According to r²SCAN+rVV10, the reaction SiH(NMe2)3 → SiH(NMe2)2* + NMe2* (dissociative adsorption) on bare anatase TiO2(101) (1.16 nm² cell) (remark: charges from the smooth valence density) has a Σq_Bader over the gas-derived atoms at the TS of 0.34 e and a total Bader charge of the atoms that came from the gas, with the products adsorbed of 0.54 e.

According to HSE06-D3(BJ)//r²SCAN+rVV10, the etch reaction PbF2(s) + 2 CH4(g) → Pb(CH3)2(g) + 2 HF(g) of bulk PbF2 (Fm-3m) (remark: only r2SCAN+rVV10 has a lab check's verdict) has an overall reaction energy per removed atom of 5.25 eV.